BaCaPd2O6 (Amm2) by GGA-PBEsol -> volume 12.2 Å³/atom